formula	symmetry	system	method	remark	result
amorphous InGaZnO4 bearing 6.9 OH groups per square nanometer	-	surface Zn atom (bonded to 3 O, and to Cl of the adsorbate; 0.6 Å below the adsorbate-free surface's top heavy atom) beside intact adsorbed ZnCl2, adsorbed at a surface density of 0.86 × 10¹⁴ per cm²	r2SCAN ΔSCF on r2SCAN+rVV10 geometries	its lab check passed, but had no case like this; one small patch, and a learned potential made the glass; the surface is metastable, as it has a lower form; a bond of the surface opens	Zn 2p3/2 binding energy shift relative to the substrate peak 0.69 eV; initial-state term of ΔEB(Zn 2p3/2) relative to the substrate line 0.33 eV; screening component of the substrate-referenced zinc 2p3/2 binding-energy shift 0.36 eV
gaseous Mg(iPr-amd)	-	name: (N,N'-diisopropylacetamidinato)magnesium	binary-encounter-Bethe (BEB) theory on Hartree-Fock orbitals with an ωB97M-V threshold	not checked against measurements	total electron-impact ionization cross section Q_ion(8 eV) 1.20 Å²; total electron-impact ionization cross section Q_ion(10 eV) 2.22 Å²; total electron-impact ionization cross section Q_ion(12 eV) 3.15 Å²; total electron-impact ionization cross section Q_ion(15 eV) 5.37 Å²; total electron-impact ionization cross section Q_ion(20 eV) 10.9 Å²; total electron-impact ionization cross section Q_ion(30 eV) 19.1 Å²
α-cristobalite SiO2(101) with 4.9 single silanols per nm²	-	N atom (in C6H20HfLaN3O2; bonded to 2 C, Hf and La) of the adsorbed product of the step La-O-H* + Hf(NMe2)4 → La-O-Hf(NMe2)3* + HNMe2 (earlier: LaCp3 binds at O-H and loses Cp as CpH, then H2O replaces the grafted group's Cp with OH, releasing CpH (twice)), coverage 0.61 per nm²	HSE06 ΔSCF on r2SCAN+rVV10 geometries	not checked against measurements; the product may have lower forms	ΔEB(N 1s) vs. N bonded to 2 C and 1 Hf in Hf(NMe2)4(g) 0.94 eV
amorphous HfO2 surface bearing 6.7 OH groups per nm²	-	reaction tBuCOOH → O2CtBu* + H* (by O-H scission; tBuCOOH = pivalic acid), cell footprint 1.19 nm²	r2SCAN+rVV10	not checked against measurements; one patch of a glass that a learned potential made; other bonds change too	reaction energy with the products still adsorbed, referenced to the separated reactants -1.78 eV
amorphous In-Ga-Zn oxide (In:Ga:Zn = 10:1:1)	-	In atom (bonded to 5 O at 2.07 to 2.24 Å), defect-free, quenched sample 1	r2SCAN with semicore states	such values missed their lab check, which had only other elements; a learned potential made the glass	¹¹⁵In quadrupolar coupling constant C_Q 132 MHz
diamond cubic Si	Fd-3m	Zn on Si's site next to interstitial H, charge 0, C1 but nearly Cs symmetry	HSE06 at r2SCAN's lattice	-	bond length r(H–Si) at the defect centre (64-site cell, one-point Brillouin-zone sampling) 1.495 Å
dissociative ionization channel e⁻ + Mg(OAc) → OAc⁺ + Mg + 2e⁻ (gas phase, rearranged cation)	-	-	B2GP-PLYP-D3(BJ)//ωB97X-D3(BJ)	not checked against measurements	thermodynamic threshold energy at 0 K 11.26 eV
single W adatom on Rh(1 ML, pseudomorphic)/Ru(0001)	-	-	transition-state theory on RPBE with r2SCAN+rVV10's prefactor	not checked against measurements; the added element's arrangement is assumed	hopping rate per path in the easiest direction at 25 °C 1900 s⁻¹; hopping rate per path in the easiest direction at 100 °C 140000 s⁻¹; hopping rate per path in the easiest direction at 250 °C 1.7e+07 s⁻¹; hopping rate per path in the easiest direction at 400 °C 2.5e+08 s⁻¹
bare Mo(110)	-	ordered monolayer of the phosphonic acid C6H6F9O3P (R-PO(OH)2 → RPO3H* + ½ H2, R = 1H,1H,2H,2H-perfluorohexyl), 2.38 molecules per nm², 1 per cell	rev-vdW-DF2	not checked against measurements	grafting energy per molecule from the vapour onto the ungrafted surface (favourable when negative) -3.11 eV; areal reaction energy ΔE/A (uncoated surface and gas as reference, ΔE < 0 favorable) -7.4 eV/nm²; bare-surface work function Φ0 4.83 eV